1. TiSi2O6 (C2): rigid-ion Morse (force field) mixing energy relative to SiO2 and TiO2 in the P3221 structure 15.05 meV atom⁻¹